Simulation summary

a free-standing (100) film of 8 cation layers cut from tetragonal (P42/nmc) HfO2, indexed on a 3.6 × 3.6 × 5.2 Å cell, with 1 × (O replaced by 2 Cl) on each face per 37 Å² cell / r2SCAN+rVV10 (remark: not checked against measurements; it may have no barrier to the lower form; rough, as the bare film leaves this phase; only metastable) / oxygen-to-chlorine substitution energy of the bare film per O replaced by 2 Cl (reactant HCl, byproduct H2O, negative if favorable): -2.083 eV
freestanding (001)-oriented Hf0.5Zr0.5O2 thin film 6 cation layers thick, cut from the ferroelectric orthorhombic Pca2_1 phase, alternating hafnium and zirconium planes, polar c axis, 2 NH3 taken up for every 26 Å² of each face, faces designated by the polarization as cut / PBEsol on r2SCAN+rVV10 geometries (remark: not checked against measurements; the film left that phase as it relaxed, and what it became depends on the search; rough, as the bare film leaves this phase) / ΔE_ads per NH3 vs. the bare slab (exothermic if negative): -0.922 eV
freestanding (011)-oriented ZrO2 thin film 4 cation layers thick, cut from the ferroelectric orthorhombic Pca2_1 phase, polar axis [001], (1×2) surface cell of 76 Å², 1 O²⁻ per cell transferred from the P− to the P+ surface, signs refer to the as-cut polarization / LDA on r2SCAN+rVV10 geometries (remark: not checked against measurements; the film left that phase as it relaxed, and what it became depends on the search; rough, as the bare film leaves this phase) / E(film with charges on its faces) − E(bare film), per charge pair: 2.171 eV
free-standing wurtzite (P6_3mc) GaN(0001) slab with 4 cation layers, 2×2 slab, positive and negative faces covered with OH⁻ and H⁺, respectively, at 3 per 35 Å² each / LDA on r2SCAN+rVV10 geometries (remark: not checked against measurements; rough, as the bare film leaves this phase) / reaction energy ΔE per +/− charge pair deposited on the surfaces of the adsorbate-free slab, with H2O as reactant (negative if downhill): -3.224 eV